With r²SCAN+D3(BJ), we obtain for AlInGa2O6 (Cm) (remark: doubtful: it includes the strain energy of another functional's geometry) an energy of mixing from InGaO3 and AlGaO3 in the Cm structure of 59.71 meV/atom.